gaseous RuCpCl(CO)2⁺ (cation of: dicarbonylchloro(cyclopentadienyl)ruthenium) was studied in ωB97M-V//ωB97X-D3(BJ), where its GS spin multiplicity equals 2.

gaseous RhCp(CO)(NMe3) was studied in ωB97M-V//PBE0-D3(BJ), where its multiplicity of the most stable spin state equals 1.

Within ωB97M-V//ωB97X-D3(BJ), gaseous InMe(NH2)⁺ (cation of: amido(methyl)indium) is found to have a GS spin multiplicity of 1.

gaseous MoCl2(OH)3 was studied in ωB97M-V//PBE0-D3(BJ), where its multiplicity of the most stable spin state equals 2.

gaseous SeBr was studied in ωB97M-V//PBE0-D3(BJ), where its multiplicity of the most stable spin state equals 2.

gaseous RuH(CO)3⁻ (anion of: tricarbonylhydridoruthenium) was studied in ωB97M-V//ωB97X-D3(BJ), where its GS spin multiplicity equals 1.

Within ωB97M-V//PBE0-D3(BJ), gaseous AuMe3(OH2) is found to have a multiplicity of the most stable spin state of 1.

gaseous Fe(CO)3(NCMe) (name: (acetonitrile)tricarbonyliron) was studied in ωB97M-V//ωB97X-D3(BJ), where its GS spin multiplicity equals 3.

gaseous TaI2⁻ (anion of: tantalum diiodide) was studied in ωB97M-V//ωB97X-D3(BJ) (remark: a ground state's spin is unsure), where its GS spin multiplicity equals 3.

Within ωB97M-V//ωB97X-D3(BJ), gaseous CoClBr⁻ (anion of: bromochlorocobalt) is found to have a GS spin multiplicity of 3.

Within ωB97M-V//PBE0-D3(BJ), gaseous Ir(acac)(cod) (acac: acetylacetonate, cod: 1,5-cyclooctadiene) is found to have a ground-state spin degeneracy, 2S+1 of 1.

Within ωB97M-V//ωB97X-D3(BJ), gaseous WHCl (name: chlorohydridotungsten) is found to have a GS spin multiplicity of 5.

gaseous VBr (name: vanadium monobromide) was studied in ωB97M-V//ωB97X-D3(BJ), where its GS spin multiplicity equals 5.

gaseous TaCl2I (name: dichloroiodotantalum) was studied in ωB97M-V//ωB97X-D3(BJ) (remark: a ground state's spin is unsure), where its GS spin multiplicity equals 3.

Within ωB97M-V//ωB97X-D3(BJ), gaseous PbS (name: lead monosulfide) is found to have a GS spin multiplicity of 1.

gaseous Rh(MeCp)(CO)2 was studied in ωB97M-V//PBE0-D3(BJ), where its multiplicity of the most stable spin state equals 1.

gaseous MoCl(CO)4 (name: tetracarbonylchloromolybdenum) was studied in ωB97M-V//ωB97X-D3(BJ), where its GS spin multiplicity equals 2.

gaseous RuMeCl3⁺ (cation of: trichloro(methyl)ruthenium) was studied in ωB97M-V//ωB97X-D3(BJ), where its GS spin multiplicity equals 2.

Within ωB97M-V//PBE0-D3(BJ), gaseous TiBr3 is found to have a multiplicity of the most stable spin state of 2.

Within ωB97M-V//PBE0-D3(BJ), gaseous Ge(allyl)2 is found to have a multiplicity of the most stable spin state of 1.

Within ωB97M-V//ωB97X-D3(BJ), gaseous Mo(CH3O)(OH)Cl2 is found to have a GS spin multiplicity of 3.

gaseous Sn(Me-amd)2 (Me-amd: N,N'-dimethylacetamidinato) was studied in ωB97M-V//PBE0-D3(BJ), where its multiplicity of the most stable spin state equals 1.

gaseous IrOI (name: iodooxoiridium) was studied in ωB97M-V//ωB97X-D3(BJ) (remark: a ground state's spin is unsure; spin-contaminated), where its GS spin multiplicity equals 1.

gaseous Fe(guan)3 (guan: N,N'-diisopropyl-2-dimethylamidoguanidinato) was studied in ωB97M-V//PBE0-D3(BJ) (remark: a ground state's spin is unsure), where its multiplicity of the most stable spin state equals 6.